Calculated properties

Compound  Space group  Functional  Volume [Å³ per atom]
Rb3MoO4  Pnma  r2SCAN+U  20.9
YMg2Si2  P4/mmm  r2SCAN  20.1
Li3Mg2ZnAs3  I-4m2  r2SCAN  18.7
LiPd2Cu2  I4/mmm  r2SCAN  12.8